DFT results

According to DFT-r2SCAN, Nb4Co4SiGe3 [P-43m] (remark: doubtful: it includes the strain energy of another functional's geometry) has a formation energy of -0.5 eV per atom.

At the WC level, tetragonal Co₄Si [I4/m] (in the ferromagnetic phase) (remark: doubtful: it includes the strain energy of another functional's geometry) shows a formation energy of -0.2 eV per atom.

According to PBEsol+SOC, hexagonal SrCaPt₆Ga₄ [P6/mmm] (remark: doubtful: it includes the strain energy of another functional's geometry) has a formation energy of -0.8 eV per atom.

At the r2SCAN+rVV10 level, trigonal TiNb₃Se₈ [P3̄m1] shows a formation energy of -1.0 eV per atom.